Computed values

Q: What does RPBE//rev-vdW-DF2 give for HN(CH3)2* dissociation to N(CH3)2* + H* over Si-terminated TiSi(210) (lattice constants b < c < a)?
A: The activation barrier from the adsorbed reactant is 1.18 eV and the energy of the transition state relative to the gas-phase reactant is 0.54 eV.